Calculated properties

Crystal, Symmetry, System, Theory, Result
FeNiB2, No. 38, -2% uniaxial strain parallel to [010], vdW-DF-C09, average DOS within approximately ±0.2 eV of the Fermi level 0.462 states/eV per atom; Fermi velocity averaged over the Fermi surface 2.775 10⁵ m/s; spin polarization near EF 5.13 %; maximum local spin moment 0.704 μ_B
IrCuAl4, Cmmm, -, revPBE, average DOS within approximately ±0.2 eV of the Fermi level 0.371 states/eV per atom